Computed values

| crystal | symmetry | case | theory | remark | result |
|---|---|---|---|---|---|
| otherwise H-saturated 3C-SiC(001)-2×1 slab | - | reaction SiHCl3(g) → SiHCl2* + Cl* (dissociative adsorption) at the two atoms of one dimer (bare Si and bare Si), 1.52 nm² cell | r2SCAN+rVV10 | - | Si-Si distance at the transition state (a bond that the reaction forms) 3.25 Å; Cl-Si distance at the transition state (a bond that the reaction forms) 2.37 Å; Si-Cl distance at the transition state (a bond that the reaction breaks) 2.17 Å; lower bound on the transition state's imaginary frequency 71 cm-1 |
| HfO2 | Pca21 | Sc on Hf's site next to a vacancy of O, in its lowest form at each charge | DD-r2SCAN | the supercell may bias an open shell's anisotropy; not checked against measurements | slope of the formation energy with tensile biaxial strain in the (001) plane (charge 0) 46 meV/%; slope of the formation energy with tensile strain under uniaxial stress along [100] (charge 0) 24 meV/% |
| hydrolytic Si–O cleavage facilitated by aqueous H₂PO₄⁻ in a Si(OSiH₃)₃-OH cluster representing SiO₂ | - | 3 further explicit waters, etchant at 1 mol/L, associative path | ωB97M-V/SMD//B3LYP-D4 | this method missed its lab check | Gibbs energy of the reactant complex relative to the separated reactants (25 °C) 16.5 kJ/mol; Gibbs energy of the first transition state relative to the separated reactants (Si-O forms, 25 °C) 52.5 kJ/mol; Gibbs energy of the first intermediate relative to the separated reactants (adduct, 25 °C) 50.7 kJ/mol; Gibbs energy of the second transition state relative to the separated reactants (H transfer, 25 °C) 56.1 kJ/mol; Gibbs energy of the second intermediate relative to the separated reactants (adduct, 25 °C) 55.5 kJ/mol; Gibbs energy of the third intermediate relative to the separated reactants (adduct, 25 °C) 51.7 kJ/mol |
| Ga-Zn-O in the amorphous phase (Ga:Zn at. ratio 1:2) | - | O atom (bonded to 1 Ga and 3 Zn; 2.87 Å from the defect) at interstitial H (charge -1; as a hydroxyl; nearest metals Ga at 2.3 Å, Zn at 2.4 Å, Zn at 2.6 Å, Zn at 2.7 Å and Zn at 3.0 Å) | LAK on r2SCAN geometries | such values missed their lab check; a learned potential made the glass; metals trap two of the electrons, and in HSE06 such forms are almost never as stable as charge +1; includes a lasting rearrangement of the glass | quadrupole coupling C_Q of ¹⁷O -3.03 MHz |
| AlEt3/Pd(111) (clean surface) | - | coverage 0.95 per nm², intact | r2SCAN+rVV10 | this method missed its lab check; partly dissociated, with a bond stretched by over 18%; counts from the monomer, though the vapour can be largely dimers; at best metastable, as a reacted form is lower in r2SCAN+rVV10 | adsorption energy (negative if bound) -3.03 eV |
| amorphous Ga-Zn oxide (Ga:Zn = 2:1) | - | Zn atom (with a share of the trapped electrons; neighbours O at 1.94, 2.12 and 2.13 Å; nearest metal Ga at 2.39 Å; 4.01 Å from the defect) at interstitial H (charge -1; as a hydroxyl; nearest metals Ga at 2.5 Å, Zn at 2.5 Å, Ga at 2.5 Å, Ga at 2.7 Å and Ga at 2.8 Å) | r2SCAN ΔSCF | not checked against measurements; a learned potential made the glass; metals trap two of the electrons; without the cell's charged background, about 0.2 eV higher per unit of positive charge | core-level Zn 2p binding-energy shift (relative to its element's mean in the defect-free film) 0.34 eV |
| bare W(110) | - | C atom (bonded to 3 H and Pt; one of 2 alike) of intact adsorbed Pt(MeCp)Me3, coverage 0.88 per nm² | r2SCAN ΔSCF on r2SCAN+rVV10 geometries | not checked against measurements; partly dissociated, with a bond stretched by over 18%; at best metastable, as a reacted form is lower | core-level C 1s binding-energy shift (relative to C bonded to 3 H and Pt in gaseous Pt(MeCp)Me3, after adding the adsorbate-free surface's work function) -1.30 eV; initial-state part of the C 1s shift (relative to C bonded to 3 H and Pt in gaseous Pt(MeCp)Me3, after adding the adsorbate-free surface's work function) 0.94 eV; final-state (screening) part of the C 1s shift (relative to C bonded to 3 H and Pt in gaseous Pt(MeCp)Me3, after adding the adsorbate-free surface's work function) -2.24 eV |
| wurtzite AlN | P63mc | Pt on Al's site, charge +2, spin 1/2, about Cs symmetry, nucleus: Al with 4 N at 1.87 to 1.96 Å, 3.25 Å from the atom with the most spin, mean of 2 alike | r2SCAN on HSE06 geometries | - | quadrupole coupling eQVzz/h of ²⁷Al 5.41 MHz; net spin on the atom (in its Voronoi cell) 0.003 electrons |
| HfZrO4 | Pc | Rh on Hf's site, net spin 1 μB at charge 0 and 0 μB at charge -1 | DFT (r2SCAN) | this method missed its lab check | transition level above valence band (0/-1) 1.41 eV; transition level below conduction band (0/-1) 3.06 eV |
| Mo at the Σ7 (321)[-111] symmetric tilt grain boundary in fcc Ir | - | substituting for Ir 2.5 Å from the boundary plane, one solute atom per 0.83 nm² | DFT (r2SCAN) | this method missed its lab check | segregation energy from a substitutional site in bulk Ir (negative if bound) 0.30 eV |
| SiO₂/Si₀.₅Ge₀.₅(001) strained to Si | - | Si dangling bond (backed by two Si and one Ge, a centre of the Pb family) near the interface, 0.9 Å into the Si0.5Ge0.5 from interface 1, total charge 0, reaction: Si-H → bare Si + H in a nearby bond | HISS | one path at one site in one model; more than one step, with one saddle converged; the products have a lower arrangement; the same calculation in HSE06 missed its lab check | reverse barrier 0.71 eV |
| Ru(cyclo[CH₂CHCHCHCHCH])* on Ru(101̄5) precovered by O (11.8 per nm²) | - | 1.35 nm² cell | rev-vdW-DF2 | the layer rearranges into a higher form than its reference, and a lower one may exist; the search may have missed a lower arrangement of the layer | net Bader charge on the adsorbate 0.56 e; work function change on adsorption -1.19 eV; highest harmonic wavenumber of the adsorbate 3112 cm-1 |